Simulation summary

We ran r2SCAN+rVV10 on the band of the Hf-Cl stretch of Cl bonded to Hf (mixed with the Hf-O stretch of OH bonded to Hf and Sn; one mode per cell) at the reacting site after the step Sn-O-H* + HfCl4 → Sn-O-HfCl3* + HCl (earlier: SnCl4 binds at O-H and loses Cl as HCl, then H2O replaces the grafted group's Cl with OH, releasing HCl (three times)) on α-cristobalite SiO2(101) surface with 4.9 single silanol groups per nm² (1.6 nm² cell) (remark: not checked against measurements; the product may have lower forms; less sure, as it couples to atoms that were held) and found that its infrared intensity I_⊥ (per cell, field perpendicular to the surface plane) is 23 km/mol.